{"formula": "rhombohedral LaAlO3", "case": "substitutional Hf impurity at the Al site adjacent to a substitutional Sr impurity at the La site, ground-state structure at each charge state q", "xc": "hybrid DFT (HSE06)", "remark": "rough, as the host's stress is far from linear; the supercell may bias an open shell's anisotropy; a charge isn't stable at this strain; not checked against measurements", "change in formation energy at -1% strain under uniaxial stress along [100] in the most favourable orientation (charge +2, Fermi level at the valence band top) [meV]": 233}